DFT results

According to r2SCAN meta-GGA, an interstitial Mo impurity in hydrogenated silicon carbonitride dielectric (amorphous SiCN:H, [H] = 39 at.%) (q = 0, average of the lowest-energy sites of the cells) (remark: this method missed its lab check; the glass is a bond-switching model) has a d_min(Mo–X), X = any neighbouring atom of 1.80 Å.
At the r2SCAN meta-GGA level, an interstitial Mo atom in organosilicate glass (SiCOH) with 25% CH2 bridges (q = +3, average of the lowest-energy sites of the cells) (remark: this method missed its lab check; the glass is a bond-switching model) shows a d_min(Mo–X), X = any neighbouring atom of 2.11 Å.
According to r2SCAN meta-GGA, an extra Mo atom in amorphous Zn2SiO4 (charge +1, mean over cells' lowest sites) (remark: this method missed its lab check; a learned potential made the glass; an electronic state is unsure) has a d_min(Mo–X), X = any neighbouring atom of 2.01 Å.
According to r2SCAN meta-GGA, an extra Mo atom in amorphous SiO2 with one OH group per six Si (q = +1, average of the lowest-energy sites of the cells) (remark: this method missed its lab check; the glass is a bond-switching model) has a d_min(Mo–X), X = any neighbouring atom of 1.76 Å.
According to RPBE, molybdenum replacing nickel at the pure edge (1/2)⟨110⟩ dislocation in nickel (space group #225) (slip vector 1/2⟨110⟩ on (111), line sense along ⟨112⟩, one defect per 8.7 Å of dislocation length) has a Mo nearest-neighbour distance in bulk of 2.53 Å, a Löwdin atomic charge on Mo (bulk) of -0.12 e and a Hirshfeld magnetic moment of Mo in the bulk of 0.15 μ_B.